Calculated properties

[r²SCAN+rVV10] H substituting for O at the 180° domain wall on (010) in ferroelectric orthorhombic (Pca2_1) Hf0.5Zr0.5O2, tetragonal distortion pattern retained, polar layers in registry, alternating cation planes along [001], q = +1, defect at fractional coordinates (0.25, 0.75, 0.25) of the nonpolar parent, 3-coordinate O site, 53 Å² of wall per defect: shortest bond of H (at its best place at the wall) = 2.09 Å, Bader charge of H (at its best place at the wall) = -0.64 e, shortest bond of H (in its preferred domain) = 2.13 Å, Bader charge of H (in its preferred domain) = -0.65 e
[r²SCAN+rVV10] H⁺ attached to O at the 180° (100) DW in polar o-phase ZrO2 (Pca2_1), tetragonal mode preserved across the wall, polar layers in registry, charge state +1, defect at (0.25, 0.75, 0.25) in the nonpolar parent cell, 3-fold coordinated O site, one defect per 51 Å² of wall: shortest bond of H (at its best place at the wall) = 0.97 Å, Bader charge of H (at its best place at the wall) = 0.57 e, shortest bond of H (in its preferred domain) = 0.97 Å, Bader charge of H (in its preferred domain) = 0.57 e
[r²SCAN+rVV10] a proton bound to O at the 180° domain wall on (11-20) in R3c LiNbO3, the Y wall, charge +1, defect at (0.875, 0.25, 0.625) of the non-polar parent's rhombohedral cell, one defect per 82 Å² of wall: shortest bond of H (at its best place at the wall) = 0.99 Å, Bader charge of H (at its best place at the wall) = 0.60 e, shortest bond of H (in its preferred domain) = 0.98 Å, Bader charge of H (in its preferred domain) = 0.60 e